{"compound": "reduced-density amorphous InGaZnO4 (ρ = 5.53 g cm⁻³)", "system": "In atom (bonded to 6 O; 2.59 Å from the defect) at an O vacancy (charge +2; the missing O was bonded to 2 In, 1 Ga and 1 Zn; nearest metals Zn at 2.2 Å, In at 2.5 Å, In at 2.6 Å, Ga at 3.0 Å and Ga at 3.3 Å)", "method": "DFT (r2SCAN)", "remark": "not checked against measurements; a learned potential made the glass; includes a lasting rearrangement of the glass; without the cell's charged background, about 0.2 eV higher per unit of positive charge; with the core hole its sign may differ", "initial-state In 1s binding-energy shift (relative to its element's mean in the defect-free film) [eV]": -0.29, "initial-state In 1s binding-energy shift (relative to the same atom without the defect) [eV]": -0.47}